Calculated properties

r2SCAN run on Cu3InO3 (space group P2/c) finished: formation energy = -0.92 eV atom⁻¹
r2SCAN+rVV10 run on Nb3MnP4 (space group P6_3/mmc) finished: formation energy = -0.85 eV atom⁻¹
r2SCAN+rVV10 run on K3Ag3P2 (space group R-3m) finished: formation energy = -0.39 eV atom⁻¹
r2SCAN run on Zn2Fe2Tc2O9 (space group P-3c1) finished: formation energy = -1.63 eV atom⁻¹